First-principles data

compound & space group & case & functional & result \\
\hline
BaGe2P2 & P42mc & start: r²SCAN & G0W0@r²SCAN & lowest direct Eg^QP (G0W0 from r2SCAN) 1.38 eV; difference between the direct and fundamental band gaps (G0W0 from r2SCAN) 0.06 eV \\
MgZnS2 & P-4m2 & - & r²SCAN & largest principal value of the r2SCAN BTE lattice thermal conductivity tensor at 300 K 18.90 W/m·K \\